According to r2SCAN+rVV10, SiMe3(OH) adsorbed on β-Si3N4(0001) with 6.0 NH2 and 6.0 NH per nm² (coverage 0.67 per nm², intact) has a surface preparation energy (distortion to the adsorption geometry) of 0.42 eV, a deformation energy of the adsorbate of 0.07 eV, an adsorbate-surface interaction energy E$_{int}$ at the adsorbed geometry of -1.16 eV and a nonlocal correlation contribution to the adsorption energy (dispersion) of -0.33 eV. According to PBE0-D3(BJ)//ωB97X-D3(BJ), the gas-phase ion-pair formation e⁻ + AlH3(NCMe) → AlH2(NCMe)⁺ + H⁻ + e⁻ (NCMe: acetonitrile) (remark: not checked against measurements) has a thermochemical reaction threshold ΔE(0 K) of 8.15 eV. At the r2SCAN meta-GGA level, B on the Al site in B3 aluminium arsenide shows a Bader charge on B for defect charge state q = 0 of 0.27 e. According to r2SCAN on r2SCAN+rVV10 geometries, one Cl2 molecule in borophosphosilicate glass with three B and two P to 14 Si (modelled as Si28B6P4O75) (at one cell's lowest site, centred 2.87 Å from the nearest atom of the undisturbed glass, closest contact Cl to O 2.40 Å) (remark: not checked against measurements; the glass is a bond-switching model) has a ΔE$_{sol}$ (free gas → dissolved state, negative if exothermic) of 0.12 eV. According to r2SCAN meta-GGA, an O atom (bonded to 4 In; 2.70 Å from the defect) at an O vacancy holding one H (charge +1; as H on metal; the missing O was bonded to 3 In and 1 Zn; nearest metals In at 2.1 Å, In at 2.3 Å, Zn at 2.4 Å, In at 2.7 Å and Zn at 3.1 Å) in amorphous In-Ga-Zn oxide (In:Ga:Zn = 4:2:3) (remark: not checked against measurements; a learned potential made the glass; without the cell's charged background, about 0.2 eV higher per unit of positive charge; with the core hole its sign may differ) has an O 1s binding energy shift in the initial-state approximation, relative to the O mean in the pristine film of 0.13 eV and an initial-state contribution to the O 1s binding energy shift, referenced to the same atom with no defect present of 0.30 eV. At the r2SCAN+rVV10 level, an unsupported 6-cation-layer Hf$_{0.5}$Zr$_{0.5}$O$_{2}$ (010) slab cleaved from the monoclinic P21/c phase (ordered in alternate Hf and Zr planes, 2×1 simulation cell, zero adsorbate coverage) (remark: this method missed its lab check) shows a (d_1,2 − d$_{bulk}$)/d$_{bulk}$ for cation planes numbered from the surface (mean over both sides of the slab) of -8.0 %, a (d_2,3 − d$_{bulk}$)/d$_{bulk}$ for cation planes numbered from the surface (mean over both sides of the slab) of 1.9 % and a (d_3,4 − d$_{bulk}$)/d$_{bulk}$ for cation planes numbered from the surface (mean over both sides of the slab) of -0.7 %. At the HSE06 on r2SCAN+rVV10 geometries level, Hf-substituted Ruddlesden-Popper Sr$_{3}$Ti$_{2}$O$_{7}$ (1 Hf on Ti sites per 2 f.u.) (fully relaxed, space group C2) (remark: not checked against measurements) shows a calculated energy gap of 3.54 eV. At the RPBE on r2SCAN geometries level, Na interstitial in a-TiSi (geometry-optimized from the largest cavities, site average) (remark: the same calculation in r2SCAN missed its lab check; a learned potential made the glass; single hops understate the barrier to diffusion) shows a min E$_{m}$ (single hop) of 1.46 eV and a solution energy at the saddle point of the lowest-barrier hop, relative to bulk Na of 3.37 eV. At the DFT (PBEsol) level, off-center O on the Si site in orthorhombic nickel monosilicide (Pnma) (remark: not checked against measurements) shows a relative formation energy of O (most stable site = 0) under extreme Ni-rich conditions, at which a native defect forms at no energy cost of 0.00 eV, a relative formation energy of O (most stable site = 0) under extreme Si-rich conditions, at which a native defect forms at no energy cost of 3.94 eV and a relative formation energy of O (most stable site = 0) at chemical potentials midway between the two limits of 1.87 eV. At the rev-vdW-DF2 level, an adlayer of CH2CHCH2 on Co/Si-terminated CoSi2(110) (1.21 nm² cell) shows a Φ(θ = 0.8 nm⁻²) of 4.57 eV, a Bader net charge per adsorbed species (mean) at 0.8/nm² of -0.85 e, a Φ(θ = 1.6 nm⁻²) of 4.35 eV, a Bader net charge per adsorbed species (mean) at 1.6/nm² of -0.70 e, a Φ(θ = 2.5 nm⁻²) of 4.09 eV and a Bader net charge per adsorbed species (mean) at 2.5/nm² of -0.71 e. At the ωB97M-V//ωB97X-D3(BJ) level, the gas-phase negative-ion formation process PdI + e⁻ → I⁻ + Pd (remark: not checked against measurements; includes a large, rough spin-orbit shift) shows a thermochemical reaction threshold ΔE(0 K) of -1.04 eV. According to r2SCAN+rVV10, the reaction Hf(NMe2)4 → Hf(NMe2)3* + NMe2* (Hf(NMe2)4 = tetrakis(dimethylamido)hafnium) at a full inhibitor layer of aniline (bound by aniline → aniline*; 1.8 per nm²) on clean Pt(111) surface (surface cell area 1.67 nm²) (remark: not checked against measurements; other bonds change too; the inhibitors move aside, over an unknown barrier) has an E(adsorbed products) − E(separated reactants) of -0.65 eV. According to r2SCAN meta-GGA, V_O in TiN(001)/m-HfO$_{2}$(010)/TiN(001) with 7.5×10¹⁴ cm⁻² extra O (in m-HfO$_{2}$, 4.6 Å from the outermost atomic plane of the electrode at interface 1, coordinated by 4 Hf, 9.4×10¹³ cm⁻²) (remark: one site in one model; only metastable here; not checked against measurements) has an E^f at E$_{F}$ of the metal electrode, vs. O$_{2}$ molecules of 6.09 eV, an energy change for transferring the O from this site into the electrode in place of an inner N, which shifts towards or into the interface (negative when favourable) of 5.39 eV, a ΔE(O at this site + existing V_N in electrode → O on the N site), negative if downhill of 0.91 eV and a ΔE(O: this site → nearer interface), negative if favorable of 3.79 eV. At the optB88-vdW//PBE0-D3(BJ) level, the gas-phase reaction Al(N(CH3)2)F2 → AlHF2 + CH3NCH2 (remark: not checked against measurements) shows a ΔH$_{r}$(T = 298 K) of 162.6 kJ/mol. According to RPBE//rev-vdW-DF2, the Al–Cl scission step Al(C5H7O2)Cl* → Al(C5H7O2)* + Cl* (C5H7O2 = acetylacetonate) on Al/Co-terminated CoAl(110) (acac: acetylacetonate) (remark: the program warned about an electronic state; the top lies below the separated reactants or products) has an activation barrier relative to the adsorbed reactant of -0.51 eV. According to r2SCAN meta-GGA, interstitial H near the interface of SiO$_{2}$ on the polar faces of GaN (interface 2: SiO$_{2}$ on N-face GaN(000-1), distance into amorphous SiO$_{2}$: 0.1 Å, coordination at charge +1: 1 N, at charge -1: 1 Si) (remark: one site in one model; shallow levels aren't counted) has an equilibrium defect charge state across the full band gap of GaN of 1 e.